Calculated properties

PBE run on calcite-type AlBO3 (R-3c), Zn substituting for B, 1 in 8 finished: total spin moment m_s of the cell = 1 μB, maximum local spin moment = 0.172 μB